First-principles data

compound  space group  method  absorption of a small sphere in water (400 to 700 nm) [μm²/μm³]  absorption of a small sphere in water (700 to 1350 nm) [μm²/μm³]
Cu9Ga2Ge  P4/mmm, no. 123  r²SCAN  25  2.2